Calculated properties

formula & symmetry & case & method & electron effective mass m* [m₀] \\
\hline
HfSSe & C2/m & +2.4% shear strain between [010] and [100] & optB86b-vdW & 0.41 \\
zinc blende AlP & F-43m & - & PBE+D4 & 0.32 \\